Simulation summary

At the PBE0-D3(BJ)//ωB97X-D3(BJ) level, the gas-phase dissociation MgEt(OH) → Mg(OH) + C2H5 (remark: not checked against measurements) shows a D_0 of 2.25 eV. At the rev-vdW-DF2//r2SCAN+rVV10 level, the reaction O-H* + MoOCl4 → O-MoOCl3* + HCl at a full inhibitor layer of bis(dimethylamino)dimethylsilane (bound by SiMe2(NMe2)2 + H* → SiC4H12N* + C2H7N; 2.1 per nm²) on amorphous SiO2 surface bearing 4.1 OH groups per nm² (1.45 nm² cell) (remark: not checked against measurements; one patch of a glass that a learned potential made; the adsorbed precursor is ionized, so this holds only at about one per cell; the slab has a lower form) shows an energy barrier with respect to the adsorbed state of 1.37 eV. According to rev-vdW-DF2, adsorbed AlI on the Al-terminated γ-TiAl(110) surface (remark: this method missed its lab check on binding energies) has an adsorption free energy in the harmonic approximation at 200 °C and 10 Pa of -1.24 eV, an adsorption free energy in the harmonic approximation at 300 °C and 10 Pa of -1.00 eV and an adsorption free energy in the harmonic approximation at 400 °C and 10 Pa of -0.75 eV. At the r²SCAN level, oxygen incorporated interstitially at the coincidence phase boundary between (111)-oriented CoSi2 and (111)-oriented cubic (3C) SiC with each terminated by Si (most stable interstitial site, one solute atom per 1.10 nm², matched at 9:13 surface cells, rotated by 13.9°, SiC strained by 1.5% and 1.5%) (remark: not checked against measurements; an idealized interface, with no sites tried inside the SiC) shows a segregation energy relative to an interstitial site in bulk CoSi2 (negative = favourable) of -1.91 eV. At the transition-state theory on r2SCAN+rVV10 level, the reaction HfCp(NMe2)3 → C11H22HfN3* + H* (by C-H scission; HfCp(NMe2)3 = (cyclopentadienyl)tris(dimethylamido)hafnium) at a full inhibitor layer of CF3COOH (bound by CF3COOH → C2O2F3* + ½ H2; 6.3 per nm²), less one molecule per cell, on clean Ru(0001) (1.57 nm² cell, gas at 10 Pa) (remark: not checked against measurements; a product has no bond to the surface, and might desorb; the adsorbed precursor is ionized, so this holds only at about one per cell; with estimated vibrations) shows a log10(r_net / s⁻¹) per site at 150 °C, competing reactions neglected of -10.8, a log10(r_net / s⁻¹) per site at 250 °C, competing reactions neglected of -10.1 and a log10(r_net / s⁻¹) per site at 350 °C, competing reactions neglected of -9.5. At the r²SCAN level, cleavage fracture on a (110) plane decorated with Sn_Cu substitutional defects in Cu [Fm-3m] (2.77 Sn per nm² or 1 per 4 primitive cells of the plane, neutral cell, cut between atomic planes 1.26 Å apart) shows a cohesive stress at a rigid separation of 0.25 Å of 13.9 GPa, a cohesive stress at a rigid separation of 0.45 Å of 17.8 GPa, a cohesive stress at a rigid separation of 0.65 Å of 18.7 GPa, a cohesive stress at a rigid separation of 0.9 Å of 17.2 GPa, a cohesive stress at a rigid separation of 1.4 Å of 12.3 GPa and a cohesive stress at a rigid separation of 2.2 Å of 5.38 GPa. According to r2SCAN + SOC, LaAu [Pnma] (r2SCAN structure, axes b < c < a) has an a-axis ρ₀λ figure of merit in the constant-mean-free-path approximation of 38.0 ×10⁻¹⁶ Ω m², a (ρ₀λ)_b, constant mean free path of 36.0 ×10⁻¹⁶ Ω m², a c-axis ρ₀λ figure of merit in the constant-mean-free-path approximation of 27.6 ×10⁻¹⁶ Ω m² and a constant-mean-free-path ρλ (harmonic mean over the three principal axes) of 33.2 ×10⁻¹⁶ Ω m². According to transition-state theory on HSE06-D3(BJ)//r2SCAN+rVV10, methoxo(methyl)bis(methylcyclopentadienyl)hafnium adsorbed on a full inhibitor layer of (dimethylamino)trimethylsilane (bound by SiMe3(NMe2) + H* → SiC3H9* + C2H7N; 2.5 per nm²), less one molecule per cell, on amorphous HfO2 surface bearing 6.7 OH groups per nm² (1.19 nm² cell, gas at 10 Pa) (remark: not checked against measurements; one patch of a glass that a learned potential made; with estimated vibrations) has a log10 θ_mol,eq (fractional, non-reactive) at 250 °C of -2.5. According to CCSD(T)//ωB97X-D3(BJ), the gas-phase dissociative ionization e⁻ + CCl2Br → CClBr + Cl⁺ + 2 e⁻ (remark: not checked against measurements) has a minimum energy thermochemically required for the reaction at 0 K of 15.70 eV. At the HSE06 on r2SCAN+rVV10 geometries level, monoclinic (P21/c) HfO2 with Gd on 12.5% of the cation sites and Nb on 12.5% of the cation sites (stress-free, one quasi-random Hf24Gd4Nb4O64 cell) (remark: not checked against measurements; 4f levels left out) shows a HOMO offset relative to the polar orthorhombic Pca2_1 phase, with levels aligned at the anions of -0.01 eV and a conduction-band-minimum shift from the polar Pca21 phase's value, anion-aligned of -0.19 eV. According to transition-state theory on optB88-vdW//r2SCAN+rVV10, H2 adsorbed on a full inhibitor layer of trichloro(propyl)silane (bound by Si(nPr)Cl3 + H* → SiC3H7Cl2* + HCl; 2.6 per nm²) on amorphous Si3N4 surface with 4.3 NH2 nm⁻² and 4.3 NH nm⁻² (1.16 nm² cell) (remark: r2SCAN+rVV10 missed its lab check on layers' densities and losses; one patch of a glass that a learned potential made; the slab has a lower form) has a common logarithm of k_des in s⁻¹ for the molecularly adsorbed species leaving intact at 150 °C of 12.8, a common logarithm of k_des in s⁻¹ for the molecularly adsorbed species leaving intact at 250 °C of 12.8, a common logarithm of k_des in s⁻¹ for the molecularly adsorbed species leaving intact at 350 °C of 12.7 and a common logarithm of k_des in s⁻¹ for the molecularly adsorbed species leaving intact at 450 °C of 12.7. At the ωB97X-D3(BJ) level, gaseous SiMe(OH)⁺ (doublet, cation of: hydroxo(methyl)silicon) shows a net atomic charge of silicon in the Hirshfeld scheme of 0.78 e, a Hirshfeld charge of the methyl ligand of 0.19 e, a Hirshfeld charge of the hydroxo ligand of 0.04 e, a Hirshfeld spin density on Si of 0.69, an integrated Hirshfeld spin density on the methyl group of 0.21 and a sum of Hirshfeld spin populations on O and H of the hydroxo ligand of 0.10. According to r2SCAN + Landauer transport, the bcc Mo(110) / L12 Ni3Si(111) junction (listed from the bottom up, matched at 12:4 surface cells, strained by up to 2.5%, each crystal's close-packed rows turned from the last one's by 7°) (remark: this method missed its lab check on sharp joins of pure metals; an idealized interface; it has moments that may be an artifact) has a resistance-area product of 5.16 fΩ m², a mean electron reflection probability for incidence from the lower Mo of 88.1 %, an average electron reflection probability on incidence from the upper Ni3Si of 54.7 % and a specific Landauer conductance (per unit area) of 0.1385 ×10¹⁵ S/m². According to r²SCAN, the (S_{O}–H_{i}) defect complex in β-Ga2O3 [C2/m] (charge +1, on the O site with 3 Ga at 1.84 to 1.94 Å, atom: O with 1 H at 0.98 Å and 3 Ga at 1.96 to 2.17 Å, 1.0 Å from the defect) has a net Bader charge on O in the ground state of -1.30 e and a defect-induced change in the Bader charge on oxygen of 0.00 e. According to rev-vdW-DF2, HCHO adsorbed on Si-terminated ZrSi2(021) (axes c < a < b) has a ZPE change on adsorption of 0.09 eV, a q_ads (Bader) of -1.14 e, a work function change upon adsorption at one adsorbate per 0.92 nm² of -0.08 eV and an ω_max of the adsorbate (harmonic) of 2929 cm⁻¹. At the GGA-PBEsol level, substitutional Ge on the Ir site at the 1/2⟨110⟩ edge dislocation in Ir [Fm-3m] (Burgers vector 1/2⟨110⟩, line along ⟨112⟩, glide plane (111), one defect per 9.4 Å of line) shows a dNN(Ge) at the dislocation core of 2.47 Å, a Löwdin Q(Ge), core site of -0.37 e, a core-centre distance of the minimum-energy site of 3.4 Å and an excess Voronoi cell volume at its preferred segregation site in the solute-free core of 8.3 %. At the HSE06 on r2SCAN geometries level, the (111) lamella of four hexagonal-stacked layers in InAs [F-43m] (both faces together, repeated every 56 Å) (remark: not checked against measurements; the cell has little or no gap) shows a computed reference band gap, defect-free bulk of 0.345 eV. At the r²SCAN level, P-doped SiGe (F-43m, 2.2×10²⁰ cm⁻³, 0.926% of Ge sites substituted) (ordered alloy, periodic array of neutral dopants, at the undoped r2SCAN lattice, no spin-orbit coupling) (remark: not checked against measurements) shows an impurity scattering potential for electrons (rms matrix element times cell volume) at q = 0.38 Å⁻¹ and 0.00 eV from the conduction band edge of 54 eV Å³. According to r2SCAN+rVV10, halite-type AlN with lutetium replacing 4.17% of the host cations (stress-free, one quasi-random Al46Lu2N48 cell) (remark: this method missed its lab check) has an energy relative to the wurtzite phase of 312.2 meV per formula unit. At the harmonic transition-state theory on r2SCAN+rVV10//rev-vdW-DF2 level, CH2OH* → HCHO* + H* on the Mo/N-terminated β-Mo2N(001) surface (remark: the same calculation in rev-vdW-DF2 missed its lab check on barriers) shows a log10(k_rev/s⁻¹) at 300 °C, per site at unit coverages of -0.9. At the LAK ΔSCF on r2SCAN geometries level, an O atom (neighbours Ga at 1.86 Å (which has 3 O), Ga at 1.87 Å (4 O), In at 2.33 Å (5 O), In at 2.47 Å (6 O); 2.11 Å from the defect) at an O vacancy holding one H (charge +1; as H on metal; the missing O was bonded to 1 In and 2 Ga; nearest metals Ga at 1.7 Å, Ga at 1.9 Å, In at 2.2 Å, Ga at 3.4 Å and In at 3.4 Å) in non-crystalline In–Ga–Zn oxide with [In]:[Ga]:[Zn] = 1:4:1 (remark: not checked against measurements; a learned potential made the glass; without the cell's charged background, about 0.2 eV higher per unit of positive charge) shows a core-electron binding energy shift ΔCEBE of O 1s from the O mean in the defect-free film of 0.70 eV. According to r2SCAN-D4//ωB97X-D3(BJ), the gas-phase dissociative ionization e⁻ + W(NtBu)2(NMe2) → W(NtBu)(NMe2) + NtBu⁺ (rearranged) + 2 e⁻ (remark: not checked against measurements; a ground state's spin is unsure) has a minimum energy thermochemically required for the reaction at 0 K of 11.63 eV. According to HSE, the (Sn_{In}–v_{In}) defect complex in bixbyite In2O3 (charge -1, spin 1/2, on the In site with 6 O at a mean 2.18 Å and the In site with 6 O at a mean 2.19 Å, about C1 symmetry, nucleus: O with 3 In at 2.10 to 2.13 Å, 3.04 Å from the atom with the most spin) (remark: this charge is never the stable one) has a spin-up minus spin-down p occupation in the atom's PAW sphere of 0.035 electrons. At the a mean-field microkinetic model on r2SCAN+rVV10//rev-vdW-DF2 (worse than guessing on published processes) level, the RhH(PF3)4/Si2H6 thermal ALD process for RhSi on Si-terminated RhSi(011) (MnP type, b < a < c setting) (doses: 10 Pa for 2 s then 100 Pa for 10 s, with 5 s purges) (remark: this model missed its lab check; growth from the precursor alone may be false; self-limited growth, with solid SiP favoured; not yet steady) shows a net Rh GPC at 400 °C of 0.16 atoms/nm² and a net Si GPC at 400 °C of 0.22 atoms/nm². According to HSE06 + Boltzmann transport with a constant relaxation time, Ga2Li3 [R-3m] (r2SCAN structure) (remark: the same calculation in r2SCAN missed its lab check on Hall coefficients for a constant mean free path) has an ordinary RH at 295 K (H ∥ a, low-field limit, negative if electron-like) of 1.52 ×10⁻¹⁰ m³/C, an ordinary weak-field Hall coefficient at 295 K with the field along the c axis (negative for electron-like carriers) of 5.62 ×10⁻¹⁰ m³/C and an ordinary Hall effect (OHE) coefficient averaged over orientations at 295 K (weak field, negative for electrons) of 2.89 ×10⁻¹⁰ m³/C. At the optB88-vdW//rev-vdW-DF2 level, hydrogen transfer from Si3H8* to the Sc/Si-terminated ScSi(010) surface (c < a < b axis convention) to give SiH3SiH2SiH2* and H* (remark: not checked against measurements; the program warned about an electronic state) shows a reaction energy with each species adsorbed separately of -0.37 eV. According to r²SCAN, tetragonal (P42/nmc) Hf0.5Zr0.5O2 co-doped with 9.38 at.% Al and 9.38 at.% P (cation basis) (stress-free, one quasi-random Hf13Zr13Al3P3O64 cell) (remark: not checked against measurements; the tetragonal cell is distorted, and is tetragonal only on average) has a pseudocubic short-axis length of 4.976 Å, a second-longest pseudocubic lattice parameter of 5.105 Å and a pseudocubic long-axis length of 5.188 Å. At the scalar-relativistic r2SCAN level, a two-atom system of uncharged Kr and Ta in free space (lowest electronic state found, classical scattering by the repulsive part of the potential, Ta striking Kr at rest, by laboratory energy) (remark: not checked against measurements) shows a nuclear contribution to the stopping cross section at 316 eV of 697 eV Å², a nuclear contribution to the stopping cross section at 948 eV of 1310 eV Å², a nuclear contribution to the stopping cross section at 3159 eV of 2430 eV Å² and a nuclear contribution to the stopping cross section at 9478 eV of 4060 eV Å². According to ωB97M-V/SMD//B3LYP-D4, the aqueous cleavage of the Ge-Si bond of Ge(OSiH3)3-SiH3 (a cluster model of SiGe under its native oxide) by water (3 further explicit waters, in pure water, direct path with no adduct) (remark: this method missed its lab check; ωB97M-V's barriers for Ge and SiGe are far above those from measured etch rates) has a Gibbs free energy barrier at 25 °C (largest rise from the reactants or any preceding minimum) of 183.6 kJ mol⁻¹ and a log10 of the per-bond transition state theory rate in s⁻¹ at 25 °C in pure H2O of -19.4. According to CCSD(T)//ωB97X-D3(BJ), gaseous AlF (name: aluminium monofluoride) has a vertical ionisation energy (VIE) of 9.73 eV and an AIE of 9.66 eV. At the r²SCAN level, a Si vacancy near the interface of SiO2 on Si(001) (model 3) (4.8 Å into the Si from interface 2, at a site bonded to 4 Si, Fermi level at the VBM of Si, against Si) (remark: one site in one model; the defect moves or rebonds away from this site; not checked against measurements) shows an E_form(q = -1) of 3.50 eV. At the RPBE level, MoP [P-6m2] (WC-type structure, in tension along [2-1-10], other stresses relaxed) shows a true stress at 15% elongation of 21.1 GPa, a true stress at 17.5% elongation of 21.0 GPa, a true stress at 20% elongation of 21.0 GPa, a true stress at 22.5% elongation of 20.9 GPa and a true stress at 25% elongation of 14.6 GPa.